monoclinic HfO$_2$, (Ti$_{\mathrm{Hf}}$ + Lu$_{\mathrm{Hf}}$) complex, charge +1, spin 1, about C1 symmetry, nucleus: O with 2 Hf at 2.00 to 2.13 Å and 1 Lu at 2.14 Å, 5.24 Å from the atom with the most spin
functional: r2SCAN on HSE06 geometries
remark: in a test radical the isotropic part was over 25% off the all-electron value
isotropic hyperfine interaction with the oxygen-17 nucleus: -6.95 MHz
axial component of the ¹⁷O hyperfine tensor, (A∥ − A$_{iso}$)/2: -5.56 MHz

m-ZrO$_2$, Nb$_{\mathrm{Zr}}$ defect, charge 0, spin 1/2, about C1 symmetry, nucleus: O with 1 Nb at 2.13 Å and 3 Zr at 2.16 to 2.27 Å, 2.13 Å from the atom with the most spin
functional: PBEsol on HSE06 geometries
isotropic hyperfine interaction with the oxygen-17 nucleus: 1.79 MHz
axial component of the ¹⁷O hyperfine tensor, (A∥ − A$_{iso}$)/2: -2.82 MHz
site spin magnetisation (Voronoi-cell integration): 0.028 electrons

α-Al$_2$O$_3$, (Zr$_{\mathrm{Al}}$ + Ge$_{\mathrm{Al}}$) complex, charge +1, spin 1/2, about C3 symmetry, nucleus: O with 2 Al at 1.82 to 1.83 Å and 1 Zr at 2.08 Å, 2.34 Å from the atom with the most spin, mean of 3 alike
functional: DD-PBE0 on HSE06 geometries
remark: this charge is never the stable one
isotropic hyperfine interaction with the oxygen-17 nucleus: -76.7 MHz
axial component of the ¹⁷O hyperfine tensor, (A∥ − A$_{iso}$)/2: -19.7 MHz
site spin magnetisation (Voronoi-cell integration): 0.121 electrons

β-Ga$_2$O$_3$, Pt$_{\mathrm{Ga}}$ defect, charge 0, spin 1/2, on the Ga site with 6 O at a mean 2.00 Å, about C1 symmetry, nucleus: O with 2 Ga at 1.81 to 1.89 Å and 1 Pt at 2.23 Å, 2.23 Å from the atom with the most spin
functional: DD-PBE0 on HSE06 geometries
isotropic hyperfine interaction with the oxygen-17 nucleus: -114 MHz
axial component of the ¹⁷O hyperfine tensor, (A∥ − A$_{iso}$)/2: -26.4 MHz
C$_Q$(¹⁷O): 4.86 MHz
site spin magnetisation (Voronoi-cell integration): 0.161 electrons